Task: estimate the r2SCAN on HSE06 geometries result for the Co(Al) defect in corundum (alumina) (charge +1, spin 1/2, about C3 symmetry, nucleus: Al with 6 O at 1.84 to 1.98 Å, 2.8 Å from the atom with the most spin, mean of 3 alike) (remark: the isotropic part lacks core polarization).
Answer: isotropic ²⁷Al HFCC 4.10 MHz and ²⁷Al dipolar hyperfine coupling b (A_∥ = a_iso + 2b) 1.16 MHz